Calculated properties

When InAuNiSn (space group C2/m) is calculated with PBEsol, the density of states within about 0.2 eV of the Fermi energy is 0.474 states/eV per atom, the modulus of rigidity (Hill average) is 35.45 GPa, the aggregate Young's modulus Y (VRH) is 95.92 GPa, the Poisson's ratio ν<sub>H</sub> in the Hill approximation is 0.353, the aggregate compressional wave velocity V<sub>P</sub> is 3.843 km/s and the speed of sound (shear waves, polycrystal) is 1.832 km/s.

When substitutional sulfur on the tellurium site (S<sub>Te</sub>) (next to 3 Pb and 3 Sn) in MgPb<sub>3</sub>Sn<sub>2</sub>Te<sub>6</sub> (space group P-1) (1-in-18 replacement) is calculated with PBEsol, the computed largest energy gap near the Fermi level is 0.521 eV and the computed E<sub>LUMO</sub> − E<sub>HOMO</sub> is 0.521 eV.

When MoIr6Ga (space group P4/mmm) is calculated with r²SCAN, the density of states within about 0.4 eV of the Fermi energy is 0.586 states/eV per atom, the modulus of rigidity (Hill average) is 175.2 GPa, the aggregate Young's modulus Y (VRH) is 446.1 GPa, the C<sub>11</sub> is 596.8 GPa, the C<sub>12</sub> is 143.0 GPa and the C<sub>13</sub> is 235.4 GPa.

When neutral interstitial nitrogen (N<sub>i</sub>) in Cr<sub>2</sub>NbMoN<sub>4</sub> (space group P3m1) (supercell of 32 atoms) is calculated with vdW-DF2 (remark: doubtful), the density of states within about 0.4 eV of the Fermi energy is 0.487 states/eV per atom, the spin polarization P close to the Fermi level is 0.98 %, the total magnetic moment per cell is 0.332 Bohr magnetons and the maximum local spin moment is 1.589 Bohr magnetons.

We ran HSE06 on a neutral indium-site vacancy (V<sub>In</sub>) in AuInSn (space group P6<sub>3</sub>mc) (24-atom host supercell, chemical potentials taken from the elemental phases) (remark: doubtful: it includes the strain energy of another functional's geometry) and found that its energy of formation is 0.46 eV.

When a MgAu<sub>5</sub>Cu<sub>4</sub>(110) slab (space group P4/mmm) (d<sub>slab</sub> = 9.0 Å) is calculated with HSE06 (remark: doubtful), the WF is 4.67 eV.

When a BaMg<sub>2</sub>Ge<sub>2</sub>(100) slab (space group I4/mmm) (d<sub>slab</sub> = 6.9 Å) is calculated with r²SCAN, the E<sub>surf</sub> is 0.97 J m-2.

We ran r2SCAN+rVV10 on a Hf<sub>2</sub>Au<sub>3</sub>Cu(110) slab (space group P4mm) (d<sub>slab</sub> = 4.9 Å) and found that its WF is 4.53 eV.

When Zr<sub>2</sub>Ni<sub>2</sub>Ag (space group P4/mbm) is calculated with r²SCAN, the density of states within about 0.2 eV of the Fermi energy is 0.729 states/eV per atom.

We ran HISS on Ga substituting for Cu (next to 2 Ag, 6 Cu and 4 Pd) in Pd2AgCu5 (space group I4/mmm) (1 in 20) and found that its density of states within about 0.4 eV of the Fermi energy is 0.193 states/eV per atom.

When Zn substituting for Si (10-fold site) in W3Si4 (space group I4/mmm) (2.78% Zn) is calculated with PBEsol, the density of states within about 0.4 eV of the Fermi energy is 0.234 states/eV per atom.

We ran PBEsol+D3 on neutral interstitial indium (In<sub>i</sub>) in InGa<sub>6</sub>P<sub>7</sub> (space group P1) (28-atom host supercell, chemical potentials taken from the elemental phases) (remark: doubtful: it includes the strain energy of another functional's geometry) and found that its energy of formation is 3.70 eV.